Calculated properties

formula; symmetry; case; method; remark; defect formation enthalpy ΔH_f [eV]
tetragonal Hf2Ti2CN3; P4/mmm; neutral antisite hafnium on the titanium sublattice, 32-atom cell, chemical potentials of the pure elements; PET-MAD-S 1.6 (machine-learned potential); -; -0.05
monoclinic Ta4Nb2TiC7; Cm; neutral carbon vacancy (site 7 of 7), 42-atom cell, chemical potentials of the pure elements; DFT-PBEsol; -; 0.42
monoclinic In3Ga4AlSb8; Pm; neutral antisite gallium on the indium sublattice (site 2 of 3), 32-atom cell, chemical potentials of the pure elements; DFT-PBEsol; -; -0.11
tetragonal ScRh2Si; I4/mmm; neutral antisite rhodium on the silicon sublattice, 32-atom cell, chemical potentials of the pure elements; DFT-PBEsol; -; 1.26
cubic Cu7Al; Fm-3m; neutral copper vacancy (next to 2 Al and 10 Cu), copper-rich, 32 atoms/cell; MS-B86bl; doubtful: it includes the strain energy of another functional's geometry; 1.21
LaGe5; Immm; neutral O interstitial, 24-atom cell, Ge-rich; MACE-MPA-0 (machine-learned potential); -; -2.74
hexagonal Pd2Ni12Ge7; P-6; neutral palladium vacancy (site 1 of 2), 42-atom cell, chemical potentials of the pure elements; optB86b-vdW; doubtful: it includes the strain energy of another functional's geometry; 1.17
Fe2CoGa; P4/mmm; neutral N interstitial, 32-atom cell, from the pure elements; r2SCAN+rVV10; -; 0.66
rhombohedral MnFe4Co3; R-3m; neutral cobalt vacancy, 32-atom cell, chemical potentials of the pure elements; r2SCAN-L; doubtful: it includes the strain energy of another functional's geometry; 2.17
trigonal Ti9VSi6; P312; neutral interstitial titanium, 32-atom cell, chemical potentials of the pure elements; BLYP; doubtful: it includes the strain energy of another functional's geometry; 3.13
orthorhombic CaCoGa4; Pmma; neutral cobalt vacancy, 24-atom cell, chemical potentials of the pure elements; DFT (LDA); doubtful: it includes the strain energy of another functional's geometry; 1.30
orthorhombic Ga4AlN4P; Imm2; neutral phosphorus vacancy, 50-atom cell, chemical potentials of the pure elements; PET-OMAD-S (machine-learned potential); -; -0.11
monoclinic Na2Ti6O13; C2/m; neutral oxygen vacancy (site 2 of 7), 42-atom cell, chemical potentials of the pure elements; r2SCAN+D3(BJ)-ATM; -; 5.99
rhombohedral InAl6P4As3; R3m; neutral arsenic vacancy (site 3 of 3), 42-atom cell, chemical potentials of the pure elements; DFT-HSE06; doubtful: it includes the strain energy of another functional's geometry; 4.51
rhombohedral AuSn2Sb; R3m; neutral gold vacancy, 28-atom cell, chemical potentials of the pure elements; DFT-HSE06; doubtful: it includes the strain energy of another functional's geometry; 0.47
trigonal Hf2Zr2TaS10; P-3m1; neutral hydrogen at an interstitial site, 45-atom cell, chemical potentials of the pure elements; HSE06+D3(BJ); doubtful: it includes the strain energy of another functional's geometry; 1.00
orthorhombic In4P3As; Pmm2; neutral indium vacancy (next to 1 As and 3 P), 32-atom cell, chemical potentials of the pure elements; DFT-HSE06; doubtful: it includes the strain energy of another functional's geometry; 5.26
triclinic ScSeS; P-1; neutral sulfur vacancy, 36-atom cell, chemical potentials of the pure elements; DFT-HSE06; doubtful: it includes the strain energy of another functional's geometry; 2.92
orthorhombic AgCo2GaF8; Cmmm; neutral cobalt vacancy, 24-atom cell, chemical potentials of the pure elements; DFT-PBEsol; not the ground state; 0.57
rhombohedral Hf2TaAlC3; R3m; neutral aluminum vacancy, 28-atom cell, chemical potentials of the pure elements; r2SCAN+SOC; doubtful: it includes the strain energy of another functional's geometry; 3.98
hexagonal Y10Ga3Bi3; P-62m; neutral argon at an interstitial site, 32-atom cell, chemical potentials of the pure elements; DFT-HSE06; doubtful: it includes the strain energy of another functional's geometry; 2.84
monoclinic CaP4; P2_1/c; neutral phosphorus vacancy (4-fold site), calcium-rich, 30 atoms/cell; DFT-PBEsol; -; 0.86
tetragonal Mn2Pd9Al; P4/mmm; neutral palladium vacancy (site 2 of 4), 48-atom cell, chemical potentials of the pure elements; DFT-PBEsol; -; 1.80
NaSr2Ta3O9; P-3m1; neutral Ta vacancy (site 1 of 2), 30-atom cell, from the pure elements; BLYP; doubtful: it includes the strain energy of another functional's geometry; 5.28
trigonal Hf2Ni3CuAl2; P3m1; neutral aluminum vacancy (next to 6 Ni), 32-atom cell, chemical potentials of the pure elements; WC; doubtful: it includes the strain energy of another functional's geometry; 3.62
NbMnFeAl; F-43m; neutral Al-on-Nb antisite, 32-atom cell, from the pure elements; MS1; doubtful: it includes the strain energy of another functional's geometry; -0.46
trigonal HfTi2SnS8; P3m1; neutral oxygen at an interstitial site, 36-atom cell, chemical potentials of the pure elements; rVV10; -; -1.03
tetragonal Ta8Cr; I4/mmm; neutral tantalum vacancy (8-fold site), tantalum-rich, 27 atoms/cell; DFT-HSE06; doubtful: it includes the strain energy of another functional's geometry; 2.89
monoclinic Cd4SnS3Te2; Cm; neutral tellurium vacancy (next to 3 Cd and 3 Sn), 30-atom cell, chemical potentials of the pure elements; DFT (LDA); doubtful: it includes the strain energy of another functional's geometry; 1.64
tetragonal TiRh2Sn; I4/mmm; neutral antisite tin on the titanium sublattice, 32-atom cell, chemical potentials of the pure elements; DFT-HSE06; doubtful: it includes the strain energy of another functional's geometry; 2.43
hexagonal Ta2NbWS8; P-6m2; neutral sulfur vacancy (site 3 of 4), 36-atom cell, chemical potentials of the pure elements; PET-MAD-S 1.6 (machine-learned potential); doubtful: it includes the strain energy of another functional's geometry; 3.47
V6MnIn; Pm-3; neutral V-on-Mn antisite, 32-atom cell, from the pure elements; DFT-r2SCAN; -; -0.07